Simulation summary

Crystal & Symmetry & Functional & Result \\
\hline
Zn2BaGe2 & P4/nmm & r²SCAN & ρλ along the worst axis 65.5 ×10⁻¹⁶ Ω m² \\
TiHf2Si2 & P4/mbm & r²SCAN & ρλ along the worst axis 43.4 ×10⁻¹⁶ Ω m² \\
Ba8Ag3Au2 & Cmmm & r²SCAN & ρλ along the worst axis 31.1 ×10⁻¹⁶ Ω m²; spin polarization of the current 7 % \\
Al3Dy2Ge4 & Cmce & r²SCAN & ρλ along the worst axis 73.9 ×10⁻¹⁶ Ω m² \\
BaSrPt2As2 & P-3m1 & r²SCAN+rVV10 & ρλ along the worst axis 65.6 ×10⁻¹⁶ Ω m² \\
BiCuTi & Pmma & r²SCAN+rVV10 & ρλ along the worst axis 143 ×10⁻¹⁶ Ω m²; spin polarization of the current -46 % \\
ZnCu3Ni6 & Cm & r²SCAN & ρλ along the worst axis 13.4 ×10⁻¹⁶ Ω m²; spin polarization of the current 62 % \\
AgCaSrSi3 & Fmmm & r²SCAN & ρλ along the worst axis 130 ×10⁻¹⁶ Ω m² \\
Ti5ZnSb3 & P63/mcm & r²SCAN & ρλ along the worst axis 29.0 ×10⁻¹⁶ Ω m² \\
Au3La2Ca & Cmmm & r²SCAN & ρλ along the worst axis 18.1 ×10⁻¹⁶ Ω m² \\
Nb3Ir2Pt & P4/mmm & r²SCAN & ρλ along the worst axis 8.82 ×10⁻¹⁶ Ω m² \\
Au2TiZr5 & P-4m2 & r²SCAN & ρλ along the worst axis 19.8 ×10⁻¹⁶ Ω m² \\